DFT results

amorphous InGaZnO4, Ga atom (bonded to 5 O; 3.68 Å from the defect) at interstitial H (charge -1; as H on metal; nearest metals In at 1.9 Å, In at 1.9 Å, Ga at 2.8 Å, Ga at 2.8 Å and Zn at 3.2 Å) by r2SCAN meta-GGA (remark: such values missed their lab check; a learned potential made the glass; usually not the lowest form at this charge; includes a lasting rearrangement of the glass) => ⁷¹Ga quadrupole coupling C_Q (eQV_zz/h) -9.5 MHz, quadrupolar asymmetry parameter η_Q 0.33
reactant complex of the gas-phase oxidative addition Rh(acac)(CO) + N2H4 → Rh(acac)(NH2)2(CO), singlet; acac: acetylacetonate by r2SCAN-D4//ωB97X-D3(BJ) (remark: not checked against measurements) => ΔH_298 with respect to the isolated reactants -180.4 kJ/mol
β-Si3N4(0001) with 6.0 × 10¹⁴ F/cm² and 6.0 × 10¹⁴ NH/cm², etch step (*N)2SiF2 + HF(g) → (*N)SiF3 + *NH (HF breaking the Si-N back bond; once the site has reacted with 1 HF; the site also has a dative bond to *NH2), supercell cross-section 1.50 nm² by r2SCAN+rVV10 (remark: other bonds change too) => r(Si–F) (newly formed bond, product) 1.59 Å, r(N–H) (newly formed bond, product) 1.01 Å
bare (0001) face of ruthenium, (cyclopentadienyl)tris(dimethylamido)hafnium adsorbed on a full inhibitor layer of trichloro(propyl)silane (bound by Si(nPr)Cl3 → SiC3H7Cl* + 2 Cl*; 1.3 per nm²), simulation cell cross-section 1.57 nm² by r2SCAN+rVV10 => d_min(C_molecule–Ru_surface) 2.16 Å, height of the precursor Hf atom above the topmost heavy atom of the undisturbed layer -1.3 Å, Bader charge of the adsorbate -0.02 e
cubic dysprosium sesquioxide, Mg interstitial (Mg_{i}) by r2SCAN meta-GGA (remark: this charge state isn't settled) => distance between Mg and its nearest neighbor O in the -1 charge state 2.08 Å
5-layer stack of WS2 in AbA BcB CaC BcB AbA stacking, atomic planes listed from the bottom, A/B/C for anions and a/b/c for cations by optB86b-vdW (remark: not checked against measurements) => in-plane lattice constant held at the single-layer value 3.168 Å, layer-layer binding energy per vdW interface 25.10 meV Å⁻², dipole potential step (upper vacuum relative to lower vacuum) 0.0 mV, out-of-plane 2D polarization (positive upward) 0.000 pC/m
thermal ALD of WSi2 on Si-terminated tetragonal WSi2(112) from WCl6, then Si3H8, doses: 10 Pa for 2 s then 100 Pa for 10 s, with 5 s purges by a mean-field microkinetic model on optB88-vdW//rev-vdW-DF2 (worse than guessing on published processes) (remark: this model missed its lab check; some by-products' volatility is assumed; saturation is unsure, as dense layers rebuild the surface; self-limited growth; the amount may depend on the film's assumed reach) => net Si loading per cycle at T = 300 °C 1.1 atoms/nm², net W loading per cycle at T = 300 °C 0.55 atoms/nm², net Si loading per cycle at T = 400 °C 5.1 atoms/nm², net W loading per cycle at T = 400 °C 2.6 atoms/nm²
monoclinic ZrO2 in P21/c, vacancy of O, on the O site with 3 Zr neighbours at a mean 2.09 Å, net spin 0 μB at charge +2 and 1 μB at charge +1 by HSE06 hybrid DFT (remark: such values missed their lab check) => relaxation energy in charge state +2, from the equilibrium geometry of charge state +1 1.15 eV, Huang–Rhys factor on the q = +2 potential energy surface, starting from the q = +1 structure 30, 1D effective phonon energy ħΩ, charge +2, +2/+1 CCD 33 meV, relaxation energy in charge state +1, from the equilibrium geometry of charge state +2 1.10 eV, Huang–Rhys factor on the q = +1 potential energy surface, starting from the q = +2 structure 28, 1D effective phonon energy ħΩ, charge +1, +2/+1 CCD 33 meV
Ge(NH2)⁻ formation by electron attachment to gas-phase GeCl(NH2) with loss of a neutral chlorine atom by PBE0-D3(BJ)//ωB97X-D3(BJ) (remark: not checked against measurements) => thermochemical threshold at 0 K 3.89 eV
dissociative electron attachment to gas-phase OsH3 yielding H⁻ and OsH2 by PBE0-D3(BJ)//ωB97X-D3(BJ) (remark: not checked against measurements) => thermochemical threshold at 0 K 2.33 eV
aqueous-phase hydrolysis of the Si-O linkage by H3O⁺ in the Si(OSiH3)(OH)2-OSiH3 cluster representing SiO2, associative pathway, 3 additional explicit waters, etchant concentration 1 mol/L by ωB97M-V/SMD//B3LYP-D4 (remark: this method missed its lab check; the change with temperature is unreliable; probably too high, as the hydronium must stay beside the bond) => free energy of activation ΔG_act (80 °C, max. rise from reactants or any prior minimum) 98.9 kJ/mol, log10 of the Eyring rate constant per bond (s⁻¹) at 80 °C and 1 M etchant -1.8, free energy of activation ΔG_act (160 °C, max. rise from reactants or any prior minimum) 116.1 kJ/mol, log10 of the Eyring rate constant per bond (s⁻¹) at 160 °C and 1 M etchant -1.0
calcium difluoride in Fm-3m, P atom occupying a Ca lattice site (P_{Ca}) by r2SCAN meta-GGA => unpaired-electron count n_unp at a net charge of +3 0.0, unpaired-electron count n_unp at a net charge of +1 0.0, unpaired-electron count n_unp at a net charge of 0 1, unpaired-electron count n_unp at a net charge of -1 0.0, unpaired-electron count n_unp at a net charge of -2 1, unpaired-electron count n_unp at a net charge of -3 0.0
non-crystalline In-Zn oxide of metal composition In:Zn = 1:3, O atom (bonded to 1 In and 3 Zn; to 4 Zn without the defect; 3.84 Å from the defect) at interstitial H (charge -1; as a hydroxyl; nearest metals Zn at 2.0 Å, Zn at 2.2 Å, Zn at 2.6 Å, In at 2.6 Å and Zn at 2.7 Å) by r2SCAN meta-GGA (remark: such values missed their lab check; a learned potential made the glass; it may ionize in a larger cell; metals trap two of the electrons, and in HSE06 such forms are almost never as stable as charge +1) => ¹⁷O quadrupolar coupling constant C_Q 3.28 MHz, quadrupolar asymmetry parameter η_Q 0.27
monoclinic-phase HfO2(-111) without adsorbates, one impact of a neutral 15 eV Ar atom, incident along the normal, aimed at a point 0.1 Å from the highest atom, which is O, on a line that passes 0.10 Å from O at the top and 1.82 Å from Hf 0.9 Å below the top, slab at 0 K, depths below the host's highest atom, negative above it by r2SCAN molecular dynamics (remark: one trajectory, not a mean) => substrate kinetic energy E_k at 93.8 fs 4.74 eV, substrate kinetic energy E_k at 120.8 fs 5.84 eV, substrate kinetic energy E_k at 162.8 fs 5.81 eV, substrate kinetic energy E_k at 204.8 fs 4.54 eV
Si4O5N2 with an amorphous structure, one N2 molecule, bottleneck of one simulation cell, ring of 7 Si + 3 N + 4 O, centred 2.18 Å from the closest atom of the pristine glass, closest contact N···O 2.36 Å by transition-state theory on r2SCAN+rVV10 (remark: not checked against measurements; a learned potential made the glass; uncertain by an order of magnitude or more; a real film may be far more permeable) => log10(P in mol/m/s/Pa) for the given cell, dilute-gas regime, 25 °C -54.6, log10(P in mol/m/s/Pa) for the given cell, dilute-gas regime, 200 °C -40.2, log10(P in mol/m/s/Pa) for the given cell, dilute-gas regime, 400 °C -32.8, log10(P in mol/m/s/Pa) for the given cell, dilute-gas regime, 900 °C -25.3
imidazole adsorbed on bare W(110), coverage 0.88 per nm², intact by r2SCAN+rVV10 => adsorbate charge state from Bader charge analysis (net charge, electron gain negative) -1.34 e, ΔΦ -0.94 eV
a parallel bilayer of PtSe2 on HfS2 in AbC BcA stacking, sites lettered from the bottom, anions in capitals, strained to a common lattice by HSE06 on r2SCAN+rVV10 geometries (remark: not checked against measurements) => energy of the valence band top at the Gamma point measured from the vacuum level above -6.014 eV, wavefunction weight on layer 1 from the bottom at the valence band edge E_v 0.00 %, wavefunction weight on layer 2 from the bottom at the valence band edge E_v 100 %, CB edge position (M point) vs. top vacuum level -4.897 eV, fraction of the CBM state localized on layer 1 from the bottom 100 %, fraction of the CBM state localized on layer 2 from the bottom 0.00 %
gaseous [AlMe2(SMe)]2 by PBE0-D3(BJ) => dipole moment of the molecule, μ 2.99 D, HOMO level -7.35 eV, calculated HOMO-LUMO energy gap 6.68 eV, zero point energy 586.5 kJ/mol, standard molar entropy S°_m(298 K) 584 J/(mol K), harmonic frequency of the mode with the highest IR intensity 713 cm-1
SiH3SiH2 on Si-terminated C54 TiSi2(111) with a preadsorbed bromine density of 8.8 × 10¹⁴ atoms/cm², cell cross-section 1.36 nm^2 by rev-vdW-DF2 (remark: this method missed its lab check on clean surfaces; the surface itself rearranges; the layer rearranges into a higher form than its reference, and a lower one may exist; an adsorbed state may be short-lived; the layer has a lower arrangement that the search missed; the search may have missed a lower arrangement of the layer; may include a further rebuilding of the surface; the layer is metastable) => formation energy referenced to gas-phase SiH4 and H2 0.34 eV, ΔE_ads relative to the clean surface (positive = weaker adsorption) 0.87 eV
methylated amorphous SiO2 (a model of SiOCH), with 2.8 Si-CH3 and 1.4 OH per nm², reaction O-H* + AsH3 → O-AsH2* + H2, 1.45 nm² cell, gas at 10 Pa by transition-state theory on HSE06-D3(BJ)//r2SCAN+rVV10 (remark: r2SCAN+rVV10 missed its lab check on sticking probabilities; one patch of a glass that a learned potential made; the slab may have a lower form) => log10 of the net turnover frequency in s⁻¹ at 150 °C, neglecting competing reactions -26.1, log10 of the net turnover frequency in s⁻¹ at 250 °C, neglecting competing reactions -21.0, log10 of the net turnover frequency in s⁻¹ at 350 °C, neglecting competing reactions -17.5, log10 of the net turnover frequency in s⁻¹ at 450 °C, neglecting competing reactions -14.9
coincidence interface of tetragonal MoSi2(110) with β-Si3N4(0001), 3:1 supercell match, relative rotation 29.9°, with the strain (3.1% and 2.8%) applied to Si3N4 by r2SCAN meta-GGA (remark: not checked against measurements; an idealized interface; a lower structure may exist) => work of separation on the MoSi2 side of the interface, with the MoSi2 interfacial layer left behind 3.57 J/m²
germanium, Si-Sn pair (Si_{Ge}–Sn_{Ge}), at the measured lattice, charge 0, C3v symmetry, local vibrational mode: the highest of 2, 2-fold degenerate by r2SCAN meta-GGA => proportion of the vibrational mode's kinetic energy localised on the silicon of the defect 0.79, maximum kinetic energy distribution (KED) fraction among the 3 germanium atoms 2.39 Å from the defect's silicon 0.07, 2nd highest kinetic energy distribution (KED) fraction among the 3 germanium atoms 2.39 Å from the defect's silicon 0.07, 3rd highest kinetic energy distribution (KED) fraction among the 3 germanium atoms 2.39 Å from the defect's silicon 0.07
gaseous IrCp(C2Me2)(CO), name: (2-butyne)(carbonyl)(cyclopentadienyl)iridium by PBE0-D3(BJ)//ωB97X-D3(BJ) (remark: not checked against measurements) => vertical IP 7.28 eV, adiabatic IE 6.81 eV, AEA (anion rearranges) 0.25 eV, vertical detachment energy of the rearranged anion 2.12 eV
superlattice of alternating (111) layers of perovskite SrTiO3 and BaTiO3, 2 and 2 cation planes in turn, stress-free, space group Cm, pseudocubic axes a ≤ b ≤ c, single domain at 0 K and fixed strain by DFT-LDA (remark: the same calculation in r2SCAN+rVV10 missed its lab check; the cell is polar, so this may be a frozen ferroelectric's response; omits the quantum motion that keeps real SrTiO3 non-polar) => average static dielectric constant 220, out-of-plane ε_s 222, static relative permittivity along the a axis 248, ε_b(0) 248, static k value in the c direction 163
Ge2 Rh2 Y1 in I4/mmm, r²SCAN geometry by r2SCAN + Boltzmann transport with a constant relaxation time (remark: this method missed its lab check on Hall coefficients for a constant mean free path; a component's sign depends on the scattering that is assumed) => low-field Hall coefficient R_0 for H ∥ a at T = 295 K 7.62 ×10⁻¹⁰ m³/C, ordinary Hall resistivity per unit field ρ_H/B at 295 K for weak B along c (negative for electron-like conduction) 7.67 ×10⁻¹⁰ m³/C, direction-averaged ordinary low-field Hall coefficient R_H at 295 K (negative for electrons) 7.64 ×10⁻¹⁰ m³/C
amorphous-state GaF3, reaction Ga* + F* + HCl(g) → GaCl* + HF(g) at a top Ga atom (originally bonded to 5 F), 1.39 nm^2 surface supercell by HSE06-D3(BJ)//r2SCAN+rVV10 (remark: not checked against measurements; one site of one small amorphous model) => ΔE of ligand uptake -0.46 eV
gas-phase dissociation ReO3Me → ReO2Me + O by PBE0-D3(BJ)//ωB97X-D3(BJ) (remark: not checked against measurements) => bond dissociation energy (BDE) at 0 K 6.54 eV
(Zn, Si)-codoped w-Al0.67Sc0.33N with Zn on 4.17% and Si on 4.17% of cation sites, σ = 0, monodomain, single SQS configuration, Al28Sc16Si2Zn2N48 by DFT (PBEsol) (remark: not checked against measurements) => elastic modulus C11 290 GPa, elastic modulus C12 145 GPa, elastic modulus C13 132 GPa, elastic modulus C33 186 GPa, elastic modulus C44 91 GPa
C in Fd-3m, vacancy of C next to a vacancy of C, in its lowest form at each charge by HSE06 hybrid DFT (remark: the spin is unsure; it may have changed its form) => defect level (-1/-2) above E_v with -2% biaxial strain in the (001) plane, in the energetically preferred orientation 3.142 eV
In-Ga-Zn oxide (amorphous, 2:1:3 metal atomic ratio), O atom (bonded to 1 In, 1 Ga and 2 Zn; 3.38 Å from the defect) at an O vacancy (charge 0; the missing O was bonded to 2 In and 1 Zn; nearest metals Zn at 1.7 Å, In at 1.9 Å, In at 2.1 Å, In at 3.3 Å and Zn at 3.5 Å) by r2SCAN meta-GGA (remark: not checked against measurements; a learned potential made the glass; it may ionize in a larger cell; with the core hole its sign may differ) => initial-state O 1s core-level shift (CLS) from the mean O binding energy in the defect-free film -0.11 eV, initial-state contribution to the O 1s binding energy shift, referenced to the same atom with no defect present -0.05 eV
model native oxide of W: a-WO3, 4.1 OH nm⁻², reaction [C4H9S]* + MoO2Cl2 → Cl* + [C4H9S]MoO2Cl at a full inhibitor layer of butanethiol (bound by BuSH + OH* → C4H9S* + H2O; 4.1 per nm²), less one molecule per cell,, simulation cell cross-section 1.46 nm² by optB88-vdW//r2SCAN+rVV10 (remark: not checked against measurements; in the adsorbed product the ligand only bridges to the surface; one patch of a glass that a learned potential made; other bonds change too) => reaction energy from the separated reactants to the adsorbed products -0.12 eV
MoSi2 (C11b structure) with Si replaced by W at the (112)[1-10] STGB, boundary loaded with 1.22 solute atoms per nm² by DFT (PBEsol) (remark: not checked against measurements) => segregation energy relative to the equivalent site in bulk MoSi2 (negative if bound), most stable site -2.52 eV